m-HfO₂, point defect Wᵢ, total magnetic moment 0 μB for q = +4 and 1 μB for q = +3 by DD-r²SCAN (remark: the spin is unsure; a lower electronic state was found; an unsure charge correction; the host also self-traps holes; such barriers missed their lab check, and real ones can be far lower) => classical h⁺ capture barrier (CCD curve crossing, q_initial = +3) 0.81 eV, non-radiative hole-capture barrier by Marcus theory, starting from charge state +3 0.73 eV
beta-Ga2O3 (C2/m), Zr on Ga's site next to a vacancy of Ga, on the Ga site with 4 O neighbours at a mean 1.84 Å and the Ga site with 4 O neighbours at a mean 1.84 Å, net spin 2 μB at charge +2 and 1 μB at charge +1 by HSE06 (remark: the same atoms are lower as another defect; one charge is never the lowest (negative U); the pair isn't bound at some charges; the carrier changes its orbital on the way; one vibration describes it poorly; the host also self-traps holes; from an extrapolated curve; such barriers missed their lab check, and real ones can be far lower) => classical h⁺ capture barrier (CCD curve crossing, q_initial = +1) 0.04 eV
Ga1 N1, F(N)–Sc(Ga) complex, total magnetic moment 0 μB for q = +2 and 1 μB for q = +1 by HSE06 (remark: one charge is never the lowest (negative U); one vibration describes it poorly; such barriers missed their lab check, and real ones can be far lower) => classical h⁺ capture barrier (CCD curve crossing, q_initial = +1) 0.44 eV
bixbyite In₂O₃, point defect Ir(In), at the In site with 6 O neighbors (average distance 2.18 Å), spin moment 3 μB in the +3 charge state and 2 μB in the +2 charge state by HSE06 (remark: the host also self-traps holes; such barriers missed their lab check, and real ones can be far lower) => classical h⁺ capture barrier (CCD curve crossing, q_initial = +2) 0.05 eV, non-radiative hole-capture barrier by Marcus theory, starting from charge state +2 0.05 eV
4H-SiC, Sc(Si)–Cᵢ complex, quasi-cubic Si site, spin moment 0 μB in charge state -1 and 1 μB in charge state -2 by r2SCAN (remark: from an extrapolated curve; such barriers missed their lab check, and real ones can be far lower) => classical h⁺ capture barrier (CCD curve crossing, q_initial = -2) 2.38 eV